r2SCAN predicts that MnSiTa (space group Pnma, no. 62) has a maximum magnetic moment on an individual atom of 2.25 Bohr magnetons, a volume magnetization μ_0M of 0.58 T, a magnitude of the spin polarisation P at the Fermi energy of 31 % and an energy of the lowest non-ferromagnetic order relative to the ferromagnetic state of 41 meV per magnetic atom.

r2SCAN predicts that CoRh4Cd2SiB2 (space group P4/mbm) has a maximum magnetic moment on an individual atom of 0.64 Bohr magnetons, a volume magnetization μ_0M of 0.04 T, a magnitude of the spin polarisation P at the Fermi energy of 18 % and an energy of the lowest non-ferromagnetic order relative to the ferromagnetic state of 4 meV per magnetic atom.